DFT-PBEsol predicts that Lu2AlGaO6 in Cm (remark: doubtful: the cell and its end members may not have kept one structure) has an excess enthalpy over a mechanical mixture of Cm AlGa3O6 and Cm Lu3AlO6 of 10.98 meV/atom.